Calculations on RuNi (Pmmn) with PBEsol+DMFT yield a maximum dynamically screened moment of a d shell in the paramagnetic state of 0.134 μ_B, a maximum equal-time d-shell moment of 1.573 μ_B and a mass enhancement factor of 1.471.
Calculations on WTi3C4 (Amm2) with PBEsol+DMFT yield a maximum dynamically screened moment of a d shell in the paramagnetic state of 0.026 μ_B, a maximum equal-time d-shell moment of 1.476 μ_B and a mass enhancement factor of 1.061.
With PBEsol+DMFT, we obtain for Mg2LiNi (P4/mmm) a maximum dynamically screened moment of a d shell in the paramagnetic state of 0.102 μ_B, a maximum equal-time d-shell moment of 0.875 μ_B and a mass enhancement factor of 1.203.
Calculations on ordered Sc2TiMg0.5Zn0.5N (I4/mmm) with PBEsol+DMFT yield a maximum dynamically screened moment of a d shell in the paramagnetic state of 0.210 μ_B, a maximum equal-time d-shell moment of 1.633 μ_B and a mass enhancement factor of 1.160.
Calculations on NaFeS2 (C2/m) with PBEsol+DMFT (remark: not the ground state) yield a maximum dynamically screened moment of a d shell in the paramagnetic state of 0.552 μ_B, a maximum equal-time d-shell moment of 1.922 μ_B and a mass enhancement factor of 1.597.
With PBEsol+DMFT, we obtain for Hf4RuAl (I422) a maximum dynamically screened moment of a d shell in the paramagnetic state of 0.055 μ_B, a maximum equal-time d-shell moment of 1.478 μ_B and a mass enhancement factor of 1.020.
Calculations on ZnNi5V4O16 (C2/m) with PBEsol+DMFT yield a maximum dynamically screened moment of a d shell in the paramagnetic state of 1.845 μ_B and a maximum equal-time d-shell moment of 1.893 μ_B.
With PBEsol+DMFT, we obtain for BaTi2Ir2 (I4/mmm) a maximum dynamically screened moment of a d shell in the paramagnetic state of 0.171 μ_B, a maximum equal-time d-shell moment of 1.595 μ_B and a mass enhancement factor of 1.136.
Calculations on Ni5In (P-62m) with PBEsol+DMFT yield a maximum dynamically screened moment of a d shell in the paramagnetic state of 0.242 μ_B, a maximum equal-time d-shell moment of 1.020 μ_B and a mass enhancement factor of 2.035.
With PBEsol+DMFT, we obtain for VCu3 (Fm-3m) a maximum dynamically screened moment of a d shell in the paramagnetic state of 1.530 μ_B, a maximum equal-time d-shell moment of 2.525 μ_B and a mass enhancement factor of 2.321.
With PBEsol+DMFT, we obtain for V6GaSb (Pm-3) (on the lattice of V6SnSb) a maximum dynamically screened moment of a d shell in the paramagnetic state of 0.433 μ_B, a maximum equal-time d-shell moment of 1.962 μ_B and a mass enhancement factor of 1.435.
Calculations on Cu3Co (Pm-3m) with PBEsol+DMFT yield a maximum dynamically screened moment of a d shell in the paramagnetic state of 1.498 μ_B, a maximum equal-time d-shell moment of 1.774 μ_B and a mass enhancement factor of 5.269.
Calculations on HfTi2Zn3 (P-3m1) with PBEsol+DMFT yield a maximum dynamically screened moment of a d shell in the paramagnetic state of 0.216 μ_B, a maximum equal-time d-shell moment of 1.736 μ_B and a mass enhancement factor of 1.234.
With PBEsol+DMFT, we obtain for Mn3Pt (P4mm) (remark: not the ground state) a maximum dynamically screened moment of a d shell in the paramagnetic state of 1.920 μ_B, a maximum equal-time d-shell moment of 2.726 μ_B and a mass enhancement factor of 4.231.
With PBEsol+DMFT, we obtain for CsKPdO2 (C2/m) a maximum dynamically screened moment of a d shell in the paramagnetic state of 0.029 μ_B and a maximum equal-time d-shell moment of 0.834 μ_B.
Calculations on beta-NiMn with PBEsol+DMFT yield a maximum dynamically screened moment of a d shell in the paramagnetic state of 3.642 μ_B and a maximum equal-time d-shell moment of 3.773 μ_B.
With PBEsol+DMFT, we obtain for CaF2-type cobalt disilicide (+1% biaxial strain in the (110) plane) a maximum dynamically screened moment of a d shell in the paramagnetic state of 0.067 μ_B, a maximum equal-time d-shell moment of 1.278 μ_B and a mass enhancement factor of 1.113.
With PBEsol+DMFT, we obtain for ReNiPdSe6 (P312) a maximum dynamically screened moment of a d shell in the paramagnetic state of 0.140 μ_B, a maximum equal-time d-shell moment of 1.085 μ_B and a mass enhancement factor of 1.062.
With PBEsol+DMFT, we obtain for ScTiNbAu (P4mm) a maximum dynamically screened moment of a d shell in the paramagnetic state of 0.212 μ_B, a maximum equal-time d-shell moment of 1.796 μ_B and a mass enhancement factor of 1.138.
With PBEsol+DMFT, we obtain for HfMoSe2Te2 (P-6m2) a maximum dynamically screened moment of a d shell in the paramagnetic state of 0.098 μ_B, a maximum equal-time d-shell moment of 1.819 μ_B and a mass enhancement factor of 1.047.
Calculations on Mo3S2Se4 (P-3m1) with PBEsol+DMFT yield a maximum dynamically screened moment of a d shell in the paramagnetic state of 0.092 μ_B, a maximum equal-time d-shell moment of 1.790 μ_B and a mass enhancement factor of 1.112.
Calculations on Ti2Rh (I4/mmm) with PBEsol+DMFT yield a maximum dynamically screened moment of a d shell in the paramagnetic state of 0.000 μ_B, a maximum equal-time d-shell moment of 1.624 μ_B and a mass enhancement factor of 1.148.
With PBEsol+DMFT, we obtain for V3Mn6Al2Ga (Immm) a maximum dynamically screened moment of a d shell in the paramagnetic state of 1.586 μ_B, a maximum equal-time d-shell moment of 2.551 μ_B and a mass enhancement factor of 3.013.
With PBEsol+DMFT, we obtain for Pd2AgGa (I4/mmm) a maximum dynamically screened moment of a d shell in the paramagnetic state of 0.005 μ_B, a maximum equal-time d-shell moment of 0.686 μ_B and a mass enhancement factor of 1.017.